Calculated properties

crystal	case	functional	remark	result
indium zinc oxide (amorphous, 2 In per 1 Zn)	O atom (bonded to 1 In and 3 Zn; 3.19 Å from the defect) at interstitial H (charge -1; as a hydroxyl; nearest metals In at 2.4 Å, In at 2.6 Å, Zn at 2.7 Å, Zn at 2.7 Å and In at 2.8 Å)	HSE06 on r2SCAN geometries	such values missed their lab check; a learned potential made the glass; it may ionize in a larger cell; metals trap two of the electrons, and in HSE06 such forms are almost never as stable as charge +1	oxygen-17 quadrupolar coupling C_Q 1.43 MHz
indium gallium oxide (amorphous, 1 In per 5 Ga)	O atom (bonded to 3 Ga; 3.52 Å from the defect) at an O vacancy (charge +2; the missing O was bonded to 2 Ga; nearest metals Ga at 2.7 Å, Ga at 2.7 Å, Ga at 2.9 Å, Ga at 2.9 Å and Ga at 3.4 Å)	LAK on r2SCAN geometries	such values missed their lab check; a learned potential made the glass; includes a lasting rearrangement of the glass	oxygen-17 quadrupolar coupling C_Q 4.63 MHz
amorphous In-Ga-Zn-O (In:Ga:Zn = 1:3:6)	O atom (bonded to 2 Ga and 1 Zn at 1.82 to 1.94 Å), no defects, quench #8	HSE06 on r2SCAN geometries	such values missed their lab check; a learned potential made the glass	oxygen-17 quadrupolar coupling C_Q 4.43 MHz
amorphous In-Ga-Zn-O (In:Ga:Zn = 1:4:1)	O atom (bonded to 3 Ga and 1 Zn at 1.96 to 2.01 Å), no defects, quench #5	r2SCAN	such values missed their lab check; a learned potential made the glass	oxygen-17 quadrupolar coupling C_Q -2.81 MHz; asymmetry ηQ of the quadrupole coupling tensor 0.12